Rh(CH$_{3}$)F$_{5}$(a) → RhF$_{5}$(a) + CH$_{3}$(a), RhAl(110), Al/Rh termination | r2SCAN+rVV10//rev-vdW-DF2 (remark: the same calculation in rev-vdW-DF2 missed its lab check; the barrier may be far too high, as the path may not begin at the reactant's lowest pose; only an estimate, as no saddle converged) | activation energy (E$_{a}$) relative to the adsorbed reactant state: 0.31 eV
interstitial O near the interface of SiO2 on Si(001) under 1.5% biaxial compression, 6.0 Å into the amorphous SiO2 from interface 1, bonded to 2 Si at charge 0, bonded to 2 Si at charge -2, Fermi level at the VBM of Si, against O2 molecules | HISS (remark: one site in one model; probably a metastable form; the defect moves or rebonds away from this site; not converged with the cell's size; its depth differs with its charge; not checked against measurements) | E^f (q = -2): 0.13 eV